DFT results

According to r2SCAN+rVV10, trigonal calcium lead cadmium fluoride (CaPbCdF₆) (space group P3̄m1) has a density of 6.08 g/cm³, an energy above competing phases of 26 meV/atom and a cohesive energy of 4.44 eV/atom. At the DFT-PBEsol level, hexagonal Ta₄W₄PtC₄N₃ (space group P6̄m2) shows a density of 16.19 g/cm³, an energy above competing phases of 67 meV/atom and a states at Fermi level of 0.31 per eV per atom.